Calculated properties

Compound & Case & Method & Distance H···O (to the nearest acceptor that the O-H faces) [Å] & Distance O···O (to the nearest acceptor that the O-H faces) [Å] & Angle O-H···O (to the nearest acceptor that the O-H faces) [degrees] \\
\hline
zircon (ZrSiO4) & V_Zr-H_i pair, charge -3, C1 symmetry, atom: the defect's H, with 1 O as neighbours & r2SCAN meta-GGA & 2.15 & 2.91 & 133 \\